bare α-quartz SiO2(0001), closed by siloxane bridges, reaction AlMe3 → AlMe2* + Me* (dissociative adsorption), 1.44 nm² cell by RPBE//r2SCAN+rVV10 (remark: not checked against measurements) => reactant E$_{ad}$ (negative for exothermic adsorption) 0.34 eV